First-principles data

| Formula | Symmetry | Theory | Result |
|---|---|---|---|
| Cd1 Cl6 Ir1 Rb1 | P312, #149 | r²SCAN+rVV10 | VB1–VB2 splitting 0.01 eV |
| Ca2 Mg1 Sr2 | I4/mmm, #139 | r2SCAN meta-GGA | formation energy -0.01 eV per atom |
| Sr8P5H | I-4 | r²SCAN+rVV10 | n-type DOS effective mass 3.1 m₀; effective DOS Nc (T = 300 K) 1.4e+20 per cm³; spacing of the two lowest CBs 0.22 eV; hole effective mass 1.2 m₀; valence-band density-of-states effective mass 2.9 m₀; valence-band effective DOS at 300 K 1.2e+20 per cm³ |
| B1 Co3 In1 | Pm-3m, #221 | r2SCAN meta-GGA | stiffness matrix element C11 375 GPa; stiffness matrix element C12 85.5 GPa; stiffness matrix element C44 73.3 GPa |